First-principles data

Compound	System	Functional	Remark	Energy to desorb the etch product [eV]
amorphous HfF4 (a-HfF4)	reaction Hf(NMe2)* + 3 F* → Hf vacancy + HfF3(NMe2)(g) at a top Hf atom (originally bonded to 6 F), lateral cell area of 1.39 nm²	HSE06-D3(BJ)//r2SCAN+rVV10	not checked against measurements; one site of one small amorphous model	3.04
fluorinated m-HfO2(-111), F areal density 18.3 × 10¹⁴ cm⁻²	reaction Hf* + 4 F* → Hf vacancy + HfF4(g) at a top Hf atom (originally bonded to already come out onto the surface, 6.3 Å from its site, and has 6 F), with surface reconstruction, 1.31 nm² surface cell	ωB97M-V//r2SCAN+rVV10	not checked against measurements; the surface has many rebuilt forms, and lower ones may exist; the surface is metastable, as it has a lower form	2.95
(111) crystal plane of beta-phase PbF2, as a surface	reaction Pb(acac)* + F* → Pb vacancy + PbF(acac)(g) at a top Pb atom (originally bonded to 7 F), lateral cell area of 1.35 nm²	RPBE//r2SCAN+rVV10	not checked against measurements; the vacancy's form may be peculiar to r2SCAN+rVV10	1.19
fluorinated ZnO(10-10) in the wurtzite structure, 11.9×10¹⁴ F/cm²	reaction Zn(CO)* + 2 F* → Zn vacancy + ZnF2(CO)(g) at a top Zn atom (originally bonded to 4 F and 1 O), lateral cell area of 1.34 nm²	r2SCAN+rVV10	not checked against measurements; the surface is metastable, as it has a lower form	2.84